Within r²SCAN+rVV10 with independent particles and HSE06's gap, SbSeBr (antimony selenobromide) (Pnma) is found to have an electronic permittivity by independent particles of 8.91, a spread of the onset of absorption between polarisations of 0.21 eV, a limiting solar efficiency of a film 500 nm thick of 14.6 % and an absorption coefficient at 589 nm of 0.00 per μm. CaAuSn (F-43m) was studied in PBEsol, where its resistivity at 300 K of a square wire 8 nm wide equals 48.2 μΩ cm. Within r²SCAN+rVV10, Zn4SbPI2 (I-4) is found to have a formation energy of -0.33 eV per atom. HfNb4SnC4 (R3m) was studied in PBEsol, where its rise of pressure for each kelvin at fixed volume and 300 K by PBEsol equals 3.90 MPa/K and its absolute value of the mean linear thermal expansion at 300 K by PBEsol equals 5.8 10⁻⁶/K. Th2SiAs (P4/mmm) was studied in phonons alone in r²SCAN, at 300 K, where its mean free path of electrons at 300 K in r2SCAN equals 9.6 nm. Ca2NdAlO5 (P4mm) was studied in r²SCAN, where its volume equals 12.4 Å³ per atom. KMnP (P4/nmm) was studied in r²SCAN+rVV10, where its electron effective mass equals 1.54 electron masses. ordered Rb0.5K0.5NaO (Pmma) was studied in HSE06, where its calculated band gap equals 3.69 eV. Within optB86b-vdW, AgOCN (P21/m) is found to have a calculated band gap of 3.09 eV. ordered Ti2Ge0.5Si0.5N (P-6m2) was studied in r²SCAN, where its magnetic moment equals 0.00 μB per atom. NaAg5Se (P4/nmm) was studied in r²SCAN+rVV10, where its density equals 8.13 g/cm³, its energy above competing phases equals 24 meV/atom, its cohesive energy equals 3.10 eV/atom and its states at Fermi level equals 0.19 per eV per atom. SnGeO3 (R-3) was studied in r²SCAN, where its mean energy of the longitudinal polar phonons equals 70 meV. CsSiPTe (C2) was studied in r²SCAN, where its electronic permittivity by r2SCAN equals 5.45. Within r²SCAN+rVV10, ScCr2Ga (Fm-3m) is found to have a density-of-states mass of the electrons of 2.64 mₑ, an electron mass in the lightest direction of 0.71 mₑ, an electron mass in the heaviest direction of 0.71 mₑ, an electrons' distance to the next band at their edge of 0.64 eV, a density-of-states mass of the holes of 1.62 mₑ and a hole mass in the lightest direction of 0.81 mₑ. Ag2ZrBr6 (C2/m) was studied in DD-r²SCANH with spin-orbit coupling, where its excess of the least direct gap over the band gap by DD-r2SCANH equals 0.04 eV. Cu2ZrCl6 (P-3) was studied in r²SCAN+rVV10, where its density equals 3.53 g/cm³, its energy above competing phases equals 18 meV/atom and its cohesive energy equals 3.92 eV/atom. Within r²SCAN, AgCuI2 (P-4m2) is found to have a volume of 31.2 Å³ per atom. Within r²SCAN, Th3B2C3 (P2/m) is found to have a phonon-limited resistivity at 300 K of 51.7 μΩ cm. MgInCl3 (Pnma) was studied in r²SCAN+rVV10, where its density equals 3.37 g/cm³, its energy above competing phases equals -2 meV/atom and its cohesive energy equals 3.42 eV/atom. SnBrCl (Pnma) was studied in r²SCAN+rVV10 with independent particles and HSE06's gap, where absorption reaches 1 per μm (remark: by direct transitions alone, 0.36 eV above the indirect gap), where its photon energy at which absorption reaches 1 per μm equals 3.91 eV. Within r²SCAN+rVV10, CsSiCl3 (R3m) is found to have a density of 2.85 g/cm³, an energy above competing phases of 182 meV/atom and a cohesive energy of 3.42 eV/atom. Within r²SCAN+rVV10, Na2PbCl6 (sodium hexachloroplumbate) (P312) is found to have a volume of 26.3 Å³ per atom. K2NbO3(OH) (P2_1) was studied in HSE06, where its calculated least direct gap equals 4.09 eV. Within r²SCAN+rVV10, Sr(ClO2)2 (strontium chlorite) (Ccce) (remark: without LO-TO splitting) is found to have a highest zone-center phonon of 851 cm⁻¹.